Calculated properties

r2SCAN+rVV10 predicts that the etch step (*O)SiF3 + HF(g) → *OH + SiF4(g) (HF breaking the last Si-O back bond; once the site has reacted with 2 HF) on (101) face of low cristobalite (SiO2) bearing 4.9 F atoms per nm² (lateral cell size: 1.63 nm²) has a Si-F distance at the transition state (a bond that the reaction forms) of 1.82 Å, a O-H distance at the transition state (a bond that the reaction forms) of 1.18 Å, a scissile F–H bond length in the transition structure of 1.21 Å, a scissile Si–O bond length in the transition structure of 1.77 Å and a TS imaginary frequency (lower bound) of 865 1/cm.
r2SCAN+rVV10 predicts that the etch step (*O)(*Si)(*SiH)SiF + HF(g) → (*O)(*SiH)SiF2 + *SiH (HF breaking the Si-Si back bond; O inserted in one of its back bonds) on Si(100)-(2×1):H with one H on each dimer atom (in-plane supercell area: 1.18 nm2) has a Si-F separation at the saddle point (bond formed in the reaction) of 1.93 Å, a Si-H separation at the saddle point (bond formed in the reaction) of 1.96 Å, a F-H separation at the saddle point (bond broken in the reaction) of 1.04 Å, a Si–Si distance at the saddle point, bond broken by the reaction of 2.73 Å and a lower bound on the magnitude of the transition-state imaginary frequency of 436 1/cm.